Calculated properties

compound  symmetry  system  functional  result
Cs3CuAgI  P4/mmm  periodic 1/1 multilayer  MACE-MPA-0 (machine-learned potential)  stiffness matrix element C44 1.88 GPa; Voigt-Reuss-Hill Poisson ratio ν_VRH 0.296; longitudinal wave speed c_L in a polycrystal 1.885 km/s; S-wave velocity of the polycrystalline material 1.015 km/s; Debye temperature from elastic constants 93.63 K
Mg3ZnSeSTe2  Pm  periodic 2/2 multilayer  r2SCAN+D4  computed E_gap 1.96 eV